Computed values

* CaBe2P2 (P-3m1): the study of doping limits (r²SCAN+rVV10, against HSE06's band edges) p-type doping limit above the valence-band top -0.84 eV, n-type doping limit below the conduction-band bottom -0.28 eV
* sulvanite Cu3NbSe4 (P-43m): the study of doping limits (r²SCAN+rVV10, against HSE06's band edges) p-type doping limit above the valence-band top -0.26 eV, n-type doping limit below the conduction-band bottom 0.40 eV, lower doping limit -0.26 eV
* CsZnP (P63/mmc): the study of doping limits (r²SCAN+rVV10, against HSE06's band edges) p-type doping limit above the valence-band top -0.62 eV, n-type doping limit below the conduction-band bottom -0.86 eV
* defect chalcopyrite HgIn2Te4 (I-4): the study of doping limits (r²SCAN+rVV10, against HSE06's band edges) p-type doping limit above the valence-band top 0.36 eV, n-type doping limit below the conduction-band bottom 0.02 eV
* sulvanite-type copper tantalum sulfide: the study of doping limits (r²SCAN, against HSE06's band edges) p-type doping limit above the valence-band top -0.20 eV, n-type doping limit below the conduction-band bottom 0.96 eV
* rhombohedral CsLaS$_2$ (R$\bar{3}$m, rhombohedral): the study of doping limits (r²SCAN+rVV10, against HSE06's band edges) p-type doping limit above the valence-band top 0.40 eV, n-type doping limit below the conduction-band bottom -0.57 eV